| Crystal | Symmetry | Functional | Remark | Formation energy [eV/atom] |
|---|---|---|---|---|
| LiBiO$_3$ | No. 148 | r2SCAN meta-GGA | doubtful: it includes the strain energy of another functional's geometry | -1.3 |
| PbZnTe2 | I4/mcm | DFT (PBEsol) | - | 0.1 |
| VCr$_2$N$_3$ | No. 155 | SevenNet-l3i5 (machine-learned potential) | - | -0.8 |
| Ga$_4$PAs$_3$ | No. 25 | PET-MAD-S 1.6 (machine-learned potential) | - | -0.5 |
| YMnTeO$_6$ | No. 15 | PBE+U | - | -2.4 |
| Li$_2$HfTeO$_6$ | No. 146 | DFT-LDA | doubtful: it includes the strain energy of another functional's geometry | -2.5 |
| NaLiCo$_2$O$_4$ | No. 25 | DFT (PBE) | doubtful: it includes the strain energy of another functional's geometry | -1.2 |
| HfGeSi$_2$O$_8$ | No. 119 | SevenNet-0+D3(BJ) (machine-learned potential) | - | -2.6 |